Calculated properties

When HfPtS₃Se (Cm) is calculated with HSE06+D3(BJ), the calculated minimum vertical band gap is 1.718 eV.
We ran PET-OMAD-S (machine-learned potential) on BaScAgSe₃ (Cmcm) and found that its G_VRH is 27.77 GPa, its Young's modulus (Voigt–Reuss–Hill average) is 70.59 GPa, its Hill-averaged Poisson ratio is 0.271, its vL (polycrystal) is 3.853 km s⁻¹, its isotropic aggregate VS is 2.160 km s⁻¹ and its Debye temperature from elastic wave velocities is 246.4 K.
When TiW₂MoSi₈ (Cmmm) is calculated with GGA-PBEsol, the ΔHf is -0.52 eV per atom.
We ran MACE-MPA-0 (machine-learned potential) on YRhAuCu (Pmmm) and found that its bulk modulus K is 127 GPa.
When β-TeO₃ (+1.2% biaxial strain in the (0001) plane) is calculated with GGA-PBEsol, the E_strained − E_unstrained is 1.100 meV atom⁻¹ and the mean in-plane stress (negative in compression) is 1.458 GPa.
We ran GGA-PBEsol on ordered ZnSe₀.₈Te₀.₂ (I4̄m2) (+2% biaxial strain in the (100) plane) and found that its E_strained − E_unstrained is 6.607 meV atom⁻¹ and its mean in-plane stress (negative in compression) is 2.227 GPa.
When ordered Mg₀.₅Zn₀.₅Sc₂O₄ (R3m) is calculated with PET-MAD-S 1.6 (machine-learned potential), the bulk modulus K is 159 GPa.
When ZrCr₂Mn (F4̄3m) (on the lattice of TiCr2Mn) is calculated with GGA-PBEsol (remark: without LO-TO splitting), the highest Γ-point phonon frequency is 310 cm⁻¹.
When Sn₂HfSiS₂Se₆ (Cm) is calculated with r²SCAN+D3(BJ), the crystal density is 5.547 g cm⁻³, the average distance from each atom to its closest neighbor is 2.526 angstrom, the a is 25.51 angstrom, the b-axis lattice constant is 3.636 angstrom, the c-axis length is 6.517 angstrom and the conventional unit-cell parameter β is 103.5 degrees.
When Rb2MgCl4 (I4/mmm) is calculated with GGA-PBEsol, the one-third of the trace of the high-frequency dielectric tensor is 2.658, the zero-frequency electronic refractive index (directional average) is 1.630 and the birefringence Δn (ne − no) is -0.013.
We ran HSE06 on TiV₃C₂ (P3m1) and found that its ΔHf is -0.65 eV per atom.
When ordered K₀.₅Na₀.₅GeH₃ (Pm) is calculated with GGA-PBEsol, the one-third of the trace of the high-frequency dielectric tensor is 4.585 and the zero-frequency electronic refractive index (directional average) is 2.141.
When TlCdRhBr6 (P312) is calculated with r²SCANh, the calculated minimum vertical band gap is 2.665 eV.
When Sr6AsP3 (Cm) is calculated with GGA-PBEsol (remark: doubtful), the static relative permittivity is 17.8.
We ran GGA-PBEsol on ordered Cs₀.₂₅Rb₀.₇₅MgBi (I4mm) and found that its volume is 35.7 Å³ per atom.
We ran evGW0@r²SCAN on Li2TeS (Cm) and found that its calculated band gap is 2.17 eV.
When LaPdZnSi₂ (I4̄m2) is calculated with PET-OMAD-S (machine-learned potential), the elastic constant C44 is 69.96 GPa, the Hill-averaged Poisson ratio is 0.276, the vL (polycrystal) is 5.148 km s⁻¹, the isotropic aggregate VS is 2.862 km s⁻¹ and the Debye temperature from elastic wave velocities is 364.3 K.
We ran r²SCAN on CaLaPd₂As₂ (P3̄m1) and found that its ΔHf is -1.26 eV per atom.
We ran GGA-PBEsol on La₂AgCuSi₂ (P6̄m2) and found that its lowest zone-centre optic mode frequency (negative when imaginary) is 45.16 cm⁻¹, its basal-plane resistivity due to electron-phonon scattering at room temperature is 32.25 μΩ·cm, its phonon-limited resistivity along the c axis at room temperature is 303.0 μΩ·cm, its λ is 0.220 and its electronic mean free path ℓ at room temperature is 10.22 nm.
We ran r²SCAN on Hf₃N₄ (R3̄m) (remark: without LO-TO splitting) and found that its highest Γ-point phonon frequency is 722 cm⁻¹.
When Zr4Se3S (I4mm) is calculated with r²SCAN, the electronic DOS in a window of about ±0.4 eV centered on the Fermi energy is 0.575 states/eV per atom, the maximum phonon frequency at Γ (simulation cell) is 280.1 cm⁻¹ and the alloy formation enthalpy from the P4/nmm parent compounds ZrS and ZrSe is 13.94 meV atom⁻¹.
We ran HSE06 on Li₂NaInCl₆ (R3) (-0.8% biaxial strain in the (10-10) plane) and found that its lowest zone-centre optic mode frequency (negative when imaginary) is 79.93 cm⁻¹.
When YAu5As (P4/mmm) is calculated with GGA-PBEsol, the bulk modulus K is 115 GPa.
We ran HSE06 on D022 VPd₃ (+1% biaxial strain in the (001) plane) (remark: doubtful: the run may have ended in a false, metastable or unconverged electronic or spin state) and found that its electronic DOS in a window of about ±0.2 eV centered on the Fermi energy is 0.685 states/eV per atom, its spin polarization P close to the Fermi level is 34.67 %, its maximum spin magnetic moment on a single atom is 2.289 μB and its mean in-plane stress (negative in compression) is -3.275 GPa.